a-InGaZnO (In:Ga:Zn = 3:2:1), In atom (bonded to 6 O; to 5 O without the defect; 3.53 Å from the defect) at interstitial H (charge -1; as a hydroxyl; nearest metals Zn at 2.3 Å, Ga at 2.5 Å, In at 2.7 Å, In at 2.7 Å and In at 2.7 Å)
functional: r²SCAN
remark: not checked against measurements; a learned potential made the glass; it may ionize in a larger cell; metals trap two of the electrons, and in HSE06 such forms are almost never as stable as charge +1; includes a lasting rearrangement of the glass; without the cell's charged background, about 0.2 eV higher per unit of positive charge; with the core hole its sign may differ
initial-state In 1s binding-energy shift (relative to its element's mean in the defect-free film): -0.28 eV
initial-state In 1s binding-energy shift (relative to the same atom without the defect): -0.16 eV

amorphous InGaZnO4 cooled from the melt at 270 K/ps, In atom (bonded to 5 O and 1 H; to 5 O without the defect; 1.80 Å from the defect) at interstitial H (charge -1; as H on metal; nearest metals Zn at 1.7 Å, In at 1.8 Å, Zn at 2.9 Å, Ga at 3.2 Å and In at 3.4 Å)
functional: r²SCAN
remark: not checked against measurements; a learned potential made the glass; usually not the lowest form at this charge; includes a lasting rearrangement of the glass; without the cell's charged background, about 0.2 eV higher per unit of positive charge; with the core hole its sign may differ
initial-state In 1s binding-energy shift (relative to its element's mean in the defect-free film): 0.35 eV
initial-state In 1s binding-energy shift (relative to the same atom without the defect): 0.32 eV

non-crystalline In2O3, In atom (bonded to 5 O; to 6 O without the defect; 2.52 Å from the defect) at an O vacancy holding one H (charge +1; as H on metal; the missing O was bonded to 4 In; nearest metals In at 1.9 Å, In at 2.2 Å, In at 2.3 Å, In at 2.5 Å and In at 3.7 Å)
functional: r²SCAN
remark: not checked against measurements; a learned potential made the glass; without the cell's charged background, about 0.2 eV higher per unit of positive charge; with the core hole its sign may differ
initial-state In 1s binding-energy shift (relative to its element's mean in the defect-free film): 0.46 eV
initial-state In 1s binding-energy shift (relative to the same atom without the defect): 0.19 eV

a-InGaZnO (In:Ga:Zn = 2:1:1), In atom (bonded to 6 O; 2.69 Å from the defect) at interstitial H (charge -1; as a hydroxyl; nearest metals In at 2.5 Å, In at 2.7 Å, Zn at 2.8 Å, Zn at 2.8 Å and In at 2.9 Å)
functional: r²SCAN
remark: not checked against measurements; a learned potential made the glass; the structure isn't a minimum in HSE06; metals trap two of the electrons, and in HSE06 such forms are almost never as stable as charge +1; includes a lasting rearrangement of the glass; without the cell's charged background, about 0.2 eV higher per unit of positive charge; with the core hole its sign may differ
initial-state In 1s binding-energy shift (relative to its element's mean in the defect-free film): 0.12 eV
initial-state In 1s binding-energy shift (relative to the same atom without the defect): 0.03 eV

a-InGaZnO (In:Ga:Zn = 2:1:2), In atom (bonded to 5 O; 3.24 Å from the defect) at an O vacancy (charge 0; the missing O was bonded to 1 In, 1 Ga and 1 Zn; nearest metals Zn at 1.7 Å, In at 1.8 Å, Ga at 2.4 Å, Zn at 2.9 Å and In at 3.2 Å)
functional: r²SCAN
remark: not checked against measurements; a learned potential made the glass; with the core hole its sign may differ
initial-state In 1s binding-energy shift (relative to its element's mean in the defect-free film): 0.39 eV
initial-state In 1s binding-energy shift (relative to the same atom without the defect): 0.20 eV

In-Zn-O in the amorphous phase (In:Zn at. ratio 2:1), In atom (bonded to 5 O; 2.93 Å from the defect) at interstitial H (charge -1; as a hydroxyl; nearest metals Zn at 2.3 Å, Zn at 2.5 Å, In at 2.7 Å, In at 2.9 Å and In at 2.9 Å)
functional: r²SCAN
remark: not checked against measurements; a learned potential made the glass; it may ionize in a larger cell; metals trap two of the electrons, and in HSE06 such forms are almost never as stable as charge +1; includes a lasting rearrangement of the glass; without the cell's charged background, about 0.2 eV higher per unit of positive charge; with the core hole its sign may differ
initial-state In 1s binding-energy shift (relative to its element's mean in the defect-free film): -0.33 eV
initial-state In 1s binding-energy shift (relative to the same atom without the defect): 0.18 eV

amorphous In-Ga oxide (In:Ga = 1:1), In atom (neighbours O at 2.08, 2.13, 2.14, 2.17, 2.23 and 2.27 Å; nearest metal Ga at 2.98 Å; 3.66 Å from the defect) at an O vacancy (charge +2; the missing O was bonded to 2 In and 1 Ga; nearest metals In at 2.1 Å, In at 2.4 Å, Ga at 2.6 Å, Ga at 3.6 Å and In at 3.7 Å)
functional: r²SCAN
remark: not checked against measurements; a learned potential made the glass; includes a lasting rearrangement of the glass; without the cell's charged background, about 0.2 eV higher per unit of positive charge; with the core hole its sign may differ
initial-state In 1s binding-energy shift (relative to its element's mean in the defect-free film): -0.73 eV
initial-state In 1s binding-energy shift (relative to the same atom without the defect): -0.65 eV

a-InGaZnO (In:Ga:Zn = 4:2:3), In atom (bonded to 5 O; 3.73 Å from the defect) at interstitial H (charge -1; as a hydroxyl; nearest metals Ga at 2.2 Å, Zn at 2.2 Å, Ga at 2.5 Å, Zn at 2.6 Å and In at 3.1 Å)
functional: r²SCAN
remark: not checked against measurements; a learned potential made the glass; metals trap two of the electrons, and in HSE06 such forms are almost never as stable as charge +1; includes a lasting rearrangement of the glass; without the cell's charged background, about 0.2 eV higher per unit of positive charge; with the core hole its sign may differ
initial-state In 1s binding-energy shift (relative to its element's mean in the defect-free film): 0.13 eV
initial-state In 1s binding-energy shift (relative to the same atom without the defect): 0.08 eV

a-InGaZnO (In:Ga:Zn = 10:1:1), In atom (bonded to 5 O; 3.89 Å from the defect) at an O vacancy (charge +2; the missing O was bonded to 3 In and 1 Zn; nearest metals Zn at 2.1 Å, In at 2.2 Å, In at 2.3 Å, In at 2.3 Å and Ga at 3.4 Å)
functional: r²SCAN
remark: not checked against measurements; a learned potential made the glass; without the cell's charged background, about 0.2 eV higher per unit of positive charge; with the core hole its sign may differ
initial-state In 1s binding-energy shift (relative to its element's mean in the defect-free film): 0.16 eV
initial-state In 1s binding-energy shift (relative to the same atom without the defect): 0.10 eV

a-InGaZnO (In:Ga:Zn = 4:1:1), In atom (bonded to 6 O; 2.53 Å from the defect) at interstitial H (charge +1; as a hydroxyl; nearest metals Ga at 2.5 Å, In at 2.5 Å, In at 2.5 Å, Zn at 2.7 Å and In at 3.3 Å)
functional: r²SCAN
remark: not checked against measurements; a learned potential made the glass; without the cell's charged background, about 0.2 eV higher per unit of positive charge; with the core hole its sign may differ
initial-state In 1s binding-energy shift (relative to its element's mean in the defect-free film): 0.28 eV
initial-state In 1s binding-energy shift (relative to the same atom without the defect): 0.33 eV

In-Zn-O in the amorphous phase (In:Zn at. ratio 1:1), In atom (bonded to 5 O; 3.63 Å from the defect) at an O vacancy holding one H (charge -1; as H on metal; the missing O was bonded to 4 In; nearest metals In at 1.9 Å, In at 2.1 Å, In at 2.3 Å, In at 2.6 Å and Zn at 3.1 Å)
functional: r²SCAN
remark: not checked against measurements; a learned potential made the glass; it may ionize in a larger cell; metals trap two of the electrons, and in HSE06 such forms are almost never as stable as charge +1; without the cell's charged background, about 0.2 eV higher per unit of positive charge; with the core hole its sign may differ
initial-state In 1s binding-energy shift (relative to its element's mean in the defect-free film): 0.15 eV
initial-state In 1s binding-energy shift (relative to the same atom without the defect): -0.09 eV

a-InGaZnO (In:Ga:Zn = 5:1:6), In atom (bonded to 5 O; 3.09 Å from the defect) at interstitial H (charge +1; as a hydroxyl; nearest metals Zn at 2.4 Å, Zn at 2.4 Å, In at 2.5 Å, Zn at 2.8 Å and In at 2.9 Å)
functional: r²SCAN
remark: not checked against measurements; a learned potential made the glass; without the cell's charged background, about 0.2 eV higher per unit of positive charge; with the core hole its sign may differ
initial-state In 1s binding-energy shift (relative to its element's mean in the defect-free film): -0.02 eV
initial-state In 1s binding-energy shift (relative to the same atom without the defect): 0.00 eV